* HfNbSSeTe<sub>2</sub> (P3m1, #156), 1 + 1 superlattice: DFT (LDA) average volume per atom 23 Å^3/atom
* Cu<sub>3</sub>NiPd<sub>4</sub> (P4/mmm, #123): DFT-PBEsol density of states within about 0.4 eV of the Fermi energy 1.006 states/eV per atom, spin polarisation near the Fermi level -31.85 %, max. atomic spin moment m<sub>s</sub> 0.853 μ_B, MAE per atom (> 0 for easy axis) -0.021 meV atom⁻¹, magnetocrystalline anisotropy energy density (positive for an easy axis) -0.264 MJ/m³, orbital moment of the most magnetic element 0.097 μ_B
* ordered YSn<sub>0.5</sub>Ge<sub>0.5</sub> (C2/m, #12), 4 + 4 superlattice: DFT (r2SCAN) average distance from Sn to its 9 nearest neighbors 3.128 Å, average distance from Ge to its 9 nearest neighbors 3.015 Å
* CaMnO2 (Pmmm), 3 + 3 superlattice: DFT-PBEsol average volume per atom 12 Å^3/atom
* germanium diselenide (P2<sub>1</sub>/c, #14): HSE06+D3 theoretical band gap E<sub>g</sub> 2.5 eV [expt.: GeSe2 (amorphous): optical gap = 2.2 eV (optical absorption)]
* BrClI<sub>2</sub>Ti (Cmmm, #65), 1 + 1 superlattice: MS-B86bl (remark: doubtful: it includes the strain energy of another functional's geometry) formation energy -1.0 eV per atom
* FeSe<sub>2</sub>Zr<sub>6</sub> (P-62m, #189): PBEsol+DMFT largest persistent d-electron local moment in the paramagnet 0.286 μ_B, highest instantaneous on-site magnetic moment of the d electrons 1.781 μ_B, effective mass enhancement 1.083
* MgZnPN3 (Cm), 1 + 1 superlattice: PET-OMat-S (machine-learned potential) B<sub>0</sub> 158 GPa
* CrMoNi (Imma, #74): AM05 density of states within about 0.4 eV of the Fermi energy 1.161 states/eV per atom
* ordered MgSi<sub>0.5</sub>Ge<sub>0.5</sub>O<sub>3</sub> (C2/m, #12), 1 + 1 superlattice: rigid-ion Morse (force field) B<sub>0</sub> 203 GPa
* BaCuLiO<sub>2</sub> (Imma, #74), 1 + 1 superlattice: MACE-MPA-0 (machine-learned potential) Voigt–Reuss–Hill shear modulus 21.54 GPa, Young's modulus (Voigt–Reuss–Hill average) 57.96 GPa, highest Γ-point phonon frequency of the simulation cell 687.9 1/cm, Poisson's ratio (Hill) 0.346, longitudinal sound speed in the polycrystalline material 4.341 km s⁻¹, v<sub>t</sub> (polycrystal) 2.108 km s⁻¹
* CoCu2 (Cmcm): DFT (r2SCAN) net spin moment 0.6 Bohr magnetons per atom